Ag2GeTe2S [Cmc21], N on Te's site | DD-RSH-CAM | acceptor ionization energy (0/-): 0.05 eV | (0/-) CTL below the CBM: 0.74 eV
tetragonal Gd2BiO2 [I4/mmm, No. 139], (001) slab, top layer half a plane of Bi, then Gd | r²SCAN | γ_surf: 1.03 J m⁻²
alpha-quartz SiO2 [P3221], As on O's site, in the growth that favours it most | r2SCAN with HSE06 band edges (remark: further charges may be stable) | ΔHf (EF = E_VBM + Eg/2): 2.88 eV
PbSe3 [P21/m], (100) surface, ending in Se over Se and Pb, from the bulk band edges | HSE | E_vac − E_VBM: 5.08 eV
monoclinic La3Os2O10 [C2/m, No. 12], (001) slab, top layer Os, then 2 O, O, O, 2 La, O, O, 2 O, Os and O and, on the other side, top layer O, then La | r²SCAN | average surface energy: 1.11 J m⁻² | directionally averaged mean tensile surface stress f: -0.7 N/m
LiBeP [P4/nmm], Be on Li's site | r2SCAN with HSE06 band edges | zero-phonon line for hole capture in charge state 0: 1.60 eV | relaxation energy E_rel (hole capture, initial charge 0): 0.27 eV | PL peak position for radiative hole capture by the 0 charge state: 1.33 eV | full width at half maximum of the emission band at room temperature for hole capture at charge 0: 0.31 eV
triclinic InGeTaS5 [P-1, No. 2], (1-11) slab, top layer S, then 2 S | r²SCAN | half the trace of the surface stress tensor (tensile positive): 0.1 N/m
Y2VO5 [C2/c], (110) surface, ending in O over VO, from the bulk band edges | r2SCAN+U | E_vac − E_VBM: 4.48 eV
tetragonal K2MgH4 [I4/mmm, No. 139], Mg-on-K antisite, in equilibrium with the host's decomposition products | r2SCAN with HSE06 band edges | energy of formation for net charge +1 with the electron chemical potential at the VBM: -1.30 eV | energy of formation for net charge 0 with the electron chemical potential at the VBM: 2.01 eV | energy of formation for net charge -1 with the electron chemical potential at the VBM: 5.63 eV
orthorhombic LiSi2N3 [Cmc21, No. 36], Fe on the Li site | r2SCAN with HSE06 band edges | full width at half maximum of the emission band at room temperature for hole capture at charge 0: 0.58 eV
InAsSe [Pnma], (001) surface, ending in Se over In, from the bulk band edges | r2SCAN+rVV10 | electron affinity χ: 4.36 eV
monoclinic Zn2Sn2As3P [C2, No. 5], (110) slab, top layer half a plane of As, then Zn, from the bulk band edges | r2SCAN+rVV10 | electron affinity χ: 4.18 eV
monoclinic Ga2O3, defect pair of C on the O site and Li at an interstitial site | HSE (remark: C_O–Li_i(+5) may not be converged; the host may rearrange around C_O–Li_i(+5); C_O(+5) may not be converged) | association energy (isolated defects minus complex) for Fermi level at the host's own trapped hole's level: -1.88 eV
Al2O3 [Pna21], Mg on Al's site, site 4a at 0.18 0.66 0.01 | r2SCAN with HSE06 band edges (remark: further charges may be stable) | unpaired electron number in the q = 0 state: 1 | unpaired electron number in the q = -1 state: 0.00
(CoxRh1−x)2MnGe (x = 0.75) [Fm-3m, No. 225], randomly mixed alloy | r²SCAN | ⟨dNN(Co–Mn)⟩: 2.49 Å | ⟨dNN(Co–Ge)⟩: 2.49 Å | ⟨dNN(Rh–Mn)⟩: 2.56 Å | ⟨dNN(Rh–Ge)⟩: 2.55 Å
tetragonal MgCdTe2 [P-4m2, No. 115], Te-site vacancy | HSE (remark: further charges may be stable) | (2+/0) CTL above the VBM: 1.25 eV | (2+/0) CTL below the CBM: 1.12 eV | (0/2-) CTL above the VBM: 2.26 eV | (0/2-) CTL below the CBM: 0.11 eV